DFT results

According to rev-vdW-DF2, an ordered monolayer of the thiol C8H18S (R-SH → RS* + H*, R = octyl, H* on a surface anion) on unfunctionalized RuO2(110) (packing density 2.55 molecules/nm², 1 per supercell) (remark: r2SCAN+rVV10's magnetism here may be an artefact; without spin, though the layer may be magnetic) has a number of gauche defects in the tails of 0 per cell, an average number of molecule–surface bonds of 1 per molecule and a d(S_mol–Ru_surf) of 2.31 Å.
At the rev-vdW-DF2 level, an ordered monolayer of the alkyne C10H18 (R-C≡CH → RCC* + ½ H2, R = octyl) on bare Al(111) (3.63 molecules per nm², 1 per cell) shows a number of gauche defects in the tails of 0 per cell, an average number of molecule–surface bonds of 2 per molecule and an average C(molecule)–Al(surface) bond distance of 2.17 Å.
At the rev-vdW-DF2 level, an ordered monolayer of the thiol C11H25NS (R-SH → RS* + ½ H2, R = 11-aminoundecyl) on Mo(110) (clean surface) (packing density 3.58 molecules/nm², 1 per supercell) shows a number of gauche defects in the tails of 0 per cell, an average number of molecule–surface bonds of 3 per molecule and an average S(molecule)–Mo(surface) bond distance of 2.47 Å.
According to rev-vdW-DF2, an ordered monolayer of the carboxylic acid C5H10O2 (R-COOH → RCOO* + ½ H2, R = butyl) on unfunctionalized ZrN(100) (packing density 3.18 molecules/nm², 1 per supercell) has a number of gauche defects in the tails of 0 per cell, an average number of molecule–surface bonds of 2 per molecule and an average O(molecule)–Zr(surface) bond distance of 2.21 Å.
At the rev-vdW-DF2 level, an ordered monolayer of the alcohol C10H5F17O (R-OH → RO* + H*, R = 1H,1H,2H,2H-perfluorodecyl, H* on a surface anion) on unfunctionalized GaN(10-10) (packing density 2.43 molecules/nm², 2 per supercell) shows a number of gauche defects in the tails of 1 per cell, an average number of molecule–surface bonds of 1 per molecule and an average O(molecule)–Ga(surface) bond distance of 1.84 Å.
At the rev-vdW-DF2 level, an ordered monolayer of the phosphonic acid C11H26NO3P (R-PO(OH)2 → RPO3H* + H*, R = 11-aminoundecyl, H* on a surface anion) on bare AlN(10-10) (3.24 molecules per nm², 1 per cell) (remark: protons moved, so the layer isn't quite the equation's product) shows a number of gauche defects in the tails of 0 per cell, an average number of molecule–surface bonds of 2 per molecule and an average O(molecule)–Al(surface) bond distance of 1.76 Å.
At the rev-vdW-DF2 level, an ordered monolayer of the carboxylic acid C11H5F17O2 (R-COOH → RCOO* + H*, R = 1H,1H,2H,2H-perfluorodecyl, H* on a surface anion) on bare tetragonal SrTiO3(001), TiO2-ended (packing density 3.3 molecules/nm², 1 per supercell) shows a number of gauche defects in the tails of 0 per cell, an average number of molecule–surface bonds of 2 per molecule and an average O(molecule)–Ti(surface) bond distance of 2.05 Å.
At the rev-vdW-DF2 level, an ordered monolayer of the phosphonic acid C11H26NO3P (R-PO(OH)2 → RPO3H* + H*, R = 11-aminoundecyl, H* on a surface anion) on pristine (101) face of TiO2 in the anatase structure (packing density 5.17 molecules/nm², 2 per supercell) (remark: protons moved, so the layer isn't quite the equation's product) shows a number of gauche defects in the tails of 0 per cell, an average number of molecule–surface bonds of 1 per molecule and an average O(molecule)–Ti(surface) bond distance of 2.06 Å.
At the rev-vdW-DF2 level, an ordered monolayer of the sulfonic acid C10H5F17O3S (R-SO3H → RSO3* + ½ H2, R = 1H,1H,2H,2H-perfluorodecyl) on unfunctionalized RuAl(110) (packing density 2.66 molecules/nm², 1 per supercell) (remark: r2SCAN+rVV10's magnetism here may be an artefact) shows a number of gauche defects in the tails of 0 per cell, an average number of molecule–surface bonds of 3 per molecule, a d(O_mol–Al_surf) of 2.01 Å and an average O(molecule)–Ru(surface) bond distance of 2.30 Å.
According to rev-vdW-DF2, an ordered monolayer of the sulfonic acid C12H26O3S (R-SO3H → RSO3* + ½ H2, R = dodecyl) on Ir(111) (clean surface) (packing density 5.24 molecules/nm², 1 per supercell) has a number of gauche defects in the tails of 0 per cell, an average number of molecule–surface bonds of 3 per molecule and an average O(molecule)–Ir(surface) bond distance of 2.28 Å.
According to rev-vdW-DF2, an ordered monolayer of the alcohol C10H5F17O (R-OH → RO* + ½ H2, R = 1H,1H,2H,2H-perfluorodecyl) on Ni(111) (clean surface) (packing density 2.75 molecules/nm², 1 per supercell) has a number of gauche defects in the tails of 0 per cell, an average number of molecule–surface bonds of 3 per molecule and an average O(molecule)–Ni(surface) bond distance of 1.95 Å.
At the rev-vdW-DF2 level, an ordered monolayer of the thiol C12H26S (R-SH → RS* + ½ H2, R = dodecyl) on Re(0001) (clean surface) (packing density 5.08 molecules/nm², 1 per supercell) shows a number of gauche defects in the tails of 0 per cell, an average number of molecule–surface bonds of 3 per molecule and an average S(molecule)–Re(surface) bond distance of 2.57 Å.